DFT results

Crystal  Case  Method  Remark  Result
(101)-oriented α-cristobalite SiO₂ with a single-silanol surface concentration of 4.9 × 10¹⁴ cm⁻²  N atom (in C2H7NSSb; bonded to 2 C and Sb; accepting an H bond from O) of the adsorbed product of the step O-Sb(NMe2)2* + H2S → O-Sb(NMe2)(SH)* + HNMe2 (earlier: Sb(NMe2)3 binds at O-H and loses NMe2 as HNMe2), surface concentration Γ = 0.61 nm⁻²  PBEsol ΔSCF on r2SCAN+rVV10 geometries  not checked against measurements; the product may have lower forms; less sure, as electrons probably drifted into a level that the hole pulls down  core-level N 1s binding-energy shift (relative to N bonded to 2 C and Sb in gaseous Sb(NMe2)3) 1.04 eV
hydroxylated monoclinic HfO2(-111), with 2.3 terminal OH, 2.3 bridging OH and 2.3 H2O per nm²  N atom (in C8H24N4Ta; bonded to 2 C and Ta, and to Hf of the surface) of the adsorbed product of the step O-H* + Ta(NMe2)5 → O-Ta(NMe2)4* + HNMe2, coverage 0.76 per nm²  PBEsol ΔSCF on r2SCAN+rVV10 geometries  not checked against measurements; the product may have lower forms  core-level N 1s binding-energy shift relative to N bonded to 2 C and Ta in gaseous Ta(NMe2)5, a mean over 5 such atoms -0.49 eV